{"compound": "NbAgCo₄ intermetallic", "space_group": "F4̄3m, no. 216", "method": "TM", "remark": "doubtful", "enthalpy of formation [eV/atom]": 0.01}
{"compound": "Sr₂GeAl₇", "space_group": "P4̄m2, no. 115", "method": "SevenNet-0 (machine-learned potential)", "enthalpy of formation [eV/atom]": -0.26}